Simulation summary

MgCdO2 (P3m1); AM05; volume: 14.3 Å³ per atom
MgZnO2 (P3m1), +2% (10-10) biaxial strain, out-of-plane dimension fixed; GLLB-SC (remark: doubtful); directional harmonic mean hole mass ⟨1/mh*⟩⁻¹: 1.065 mₑ
Hf2IrNi (P4/mmm); DFT (PBE); N(E) within ~0.2 eV of EF: 0.940 states/eV per atom; mean Fermi velocity ⟨vF⟩: 3.608 10⁵ m/s
FeNi2O4 (Fd-3m), biaxially strained by -2.25% in the (001) plane; SevenNet-0 (machine-learned potential); volume: 10.3 Å³ per atom
Au4AsF (P-43m); DFT (PBEsol); theoretical bandgap energy: 0.17 eV
GeSi3 (Pmn21), biaxially strained by +0.75% in the (001) plane; Tersoff (force field); volume: 20.8 Å³ per atom
NaAgClBr (R3m), biaxially strained by +1.5% in the (0001) plane; DFT (PBEsol); unit cell dimension a: 4.117 Å; lattice parameter c: 18.75 Å; density: 4.456 g/cm3; mean nearest-neighbour (NN) spacing: 2.802 Å; shortest bond length from Na to its first coordination sphere: 2.800 Å; distance from Na to its farthest first-shell neighbor: 2.981 Å
fluorite-type PtGa2, biaxially strained by -0.8% in the (001) plane; DFT (r2SCAN) (remark: without LO-TO splitting); highest phonon wavenumber at q = 0 (without LO–TO splitting): 171 1/cm
Li3Cu3PAs (P3m1), +2% strain along [1-100], no Poisson relaxation; RPBE; theoretical bandgap energy: 0.00 eV
Nb2CN (P4/mmm); DFT (PBE); density: 7.976 g/cm3; mean nearest-neighbour (NN) spacing: 2.224 Å
SiO2 (Pccn); DFT (r2SCAN); effective mass of electrons: 0.52 mₑ; vs experiment: SiO2 (amorphous): electron mass 0.5 m_e (film, tunnelling effective mass, thermally grown thin oxide, Fowler-Nordheim tunnelling)
TaPd3 (Pm-3m); PET-OMat-S (machine-learned potential); longitudinal sound velocity vl (polycrystalline): 4.349 km/s; polycrystalline transverse sound velocity: 1.717 km/s; Debye temperature from elastic constants: 231.4 K
GdCr4Si2 (P42/mnm); PBE+U; unit cell dimension a: 7.104 Å; lattice parameter c: 4.030 Å
wurtzite SiC, biaxially strained by -1.5% in the (0001) plane; PET-OMat-S (machine-learned potential); elastic strain energy: 8.981 meV atom⁻¹; half-trace of the in-plane stress tensor (compression negative): -9.394 GPa
ScPb2TaO6 (Amm2); PET-OMat-S (machine-learned potential); lowest optical phonon frequency at Γ (imaginary shown as negative): 44.03 1/cm
Hf3Ti5N8 (P2/m), biaxially strained by +2% in the (001) plane; PET-OMat-S (machine-learned potential); volume: 10.7 Å³ per atom
Zn7S5Se2 (I-4m2); DFT (PBEsol); unit cell dimension a: 3.848 Å; lattice parameter c: 38.03 Å; density: 4.575 g/cm3; mean nearest-neighbour (NN) spacing: 2.343 Å; shortest bond length from Se to its first coordination sphere: 2.418 Å; distance from Se to its farthest first-shell neighbor: 2.418 Å
Pb2ZrTiO6 (Pmm2); DFT (PBE); E_f: -2.40 eV per atom
Al2PAs (R3m), +1% biaxial strain in the (0001) plane, other dimensions held; DFT (PBEsol); theoretical bandgap energy: 1.32 eV
Ti2CdPb (I4/mmm); DFT (PBEsol); theoretical bandgap energy: 0.00 eV
LaAlSe3 (I-4m2); hybrid DFT (HSE06); theoretical bandgap energy: 0.59 eV
Na2Se (P63/mmc), external pressure of 0.5 GPa; DFT (PBE); single-crystal elastic constant C33: 30.81 GPa; single-crystal elastic constant C44: 15.62 GPa; VRH Poisson's ratio: 0.368
PVO4 (Cmmm), biaxially strained by +1.2% in the (001) plane; DFT (r2SCAN); net magnetic moment μ: 0.00 μB/atom
ScFeGe (P-62m); CHGNet 0.3.0 (machine-learned potential); volume: 15.9 Å³ per atom
La2Ag4MgCd (P4/mmm); DFT (r2SCAN); volume: 23.5 Å³ per atom
Sn4S3Se5 (Cm), Cm site ordering, fraction of unlike pairs = 46%; HSEsol; theoretical bandgap energy: 1.23 eV
TaW3Mo2 (Cm); rSCAN; N(E) within ~0.2 eV of EF: 0.406 states/eV per atom
ReMoO6 (P4/mmm), +2% uniaxial deformation along [100]; DFT (r2SCAN); volume: 13.6 Å³ per atom
LiCa4GaAs4 (Cm), +2.4% uniaxial deformation along [001]; DFT (PBE); volume: 24.8 Å³ per atom
LaPt2B (P6222), +4.5% biaxial strain in the (0001) plane, other dimensions held; DFT (PBE); N(E) within ~0.4 eV of EF: 0.362 states/eV per atom; elastic strain energy: 56.00 meV atom⁻¹; half-trace of the in-plane stress tensor (compression negative): 9.659 GPa
ScIrSi3 (I4mm), +3% uniaxial deformation along [110]; DFT (PBEsol); mean lateral strain ε_lat: -1.011 %
MgHgTe2 (Fd-3m); r2SCAN+D3(BJ) (remark: doubtful: it includes the strain energy of another functional's geometry); total-energy difference E − E(ordered P4/mmm): 53.80 meV atom⁻¹